As measured, undoped AlP (zincblende, F-43m) has a band gap of 2.49 eV (0 K, indirect). Within HISS, Br incorporated on the P sublattice in zinc-blende aluminum phosphide (F-43m) (dopant: Br, 3.7%) is found to have a computed largest spacing between adjacent energy levels near the Fermi level of 2.582 eV. Within HSE06, Te incorporated on the S sublattice (next to 1 As and 3 Bi) in As1 Bi3 S6 (Cmc2_1) (substituted fraction x = 1/24) is found to have a computed largest spacing between adjacent energy levels near the Fermi level of 1.864 eV and a computed HOMO-LUMO gap of 1.864 eV. A neutral O vacancy (site 1 of 4) in SrSc2TiO6 (Pmn21) (40-atom cell) was studied in GW (G0W0 from r²SCAN), where its computed largest spacing between adjacent energy levels near the Fermi level equals 2.804 eV and its computed HOMO-LUMO gap equals 1.914 eV. Within HISS, Cd3HgZn4S8 (Pm) is found to have a computed largest spacing between adjacent energy levels near the Fermi level of 2.502 eV and a computed HOMO-LUMO gap of 2.502 eV. Within HSE06, As substituting for Te (next to 1 In and 2 Sc) in ScInTe3 (Cc) (1 in 18) is found to have a computed largest spacing between adjacent energy levels near the Fermi level of 0.839 eV and a computed HOMO-LUMO gap of 0.000 eV. monoclinic indium vanadate (C2/m) was studied in DD-r²SCANH, where its computed largest spacing between adjacent energy levels near the Fermi level equals 5.859 eV and its computed HOMO-LUMO gap equals 5.859 eV. Within HSE06, a neutral Ag vacancy in ScAgTe2 (P-421m) (32-atom cell) (remark: doubtful: the k-mesh, or the interpolation on it, may be too coarse) is found to have a computed largest spacing between adjacent energy levels near the Fermi level of 0.968 eV. Within HSE06, a neutral Al monovacancy (site 3 of 3) in Al3 In1 N7 Sc3 (Cm) (42 atoms per supercell) (remark: doubtful: the moment doesn't fit the electron count, so bands are partly filled on this k-mesh) is found to have a computed largest spacing between adjacent energy levels near the Fermi level of 2.149 eV, a computed HOMO-LUMO gap of 0.000 eV, a total magnetic moment per cell of 2.75 Bohr magnetons and a maximum spin magnetic moment on a single atom of 0.458 Bohr magnetons. P incorporated on the S sublattice in ordered Li2S0.5Se0.5 (P4/mmm) (substituted fraction x = 1/4) was studied in mBJ, where its computed largest spacing between adjacent energy levels near the Fermi level equals 1.750 eV and its computed HOMO-LUMO gap equals 1.174 eV. Within PBEsol, a neutral Zn vacancy (site 4 of 4) in CdZn7O8 (Pmm2) (32-atom cell) (remark: doubtful: the moment doesn't fit the electron count, so bands are partly filled on this k-mesh) is found to have a computed largest spacing between adjacent energy levels near the Fermi level of 0.420 eV and a computed HOMO-LUMO gap of 0.000 eV. Os incorporated on the Fe sublattice in Fe2 K3 Na1 O8 (P-3m1) (substituted fraction x = 1/4) was studied in HSE06, where its computed largest spacing between adjacent energy levels near the Fermi level equals 2.037 eV, its computed HOMO-LUMO gap equals 0.655 eV, its total magnetic moment per cell equals 8 Bohr magnetons and its maximum spin magnetic moment on a single atom equals 1.498 Bohr magnetons. Rb incorporated on the K sublattice in Cl2 K1 Tl1 (R3m) (substituted fraction x = 1/7) was studied in HSE06, where its computed largest spacing between adjacent energy levels near the Fermi level equals 4.826 eV and its computed HOMO-LUMO gap equals 4.826 eV.